{"formula": "Tb7As3Se6", "sg": "P-31m", "xc": "r²SCAN+rVV10", "calculated density [g cm⁻³]": 6.91, "signed distance to the hull of all other phases (positive above) [meV atom⁻¹]": 17}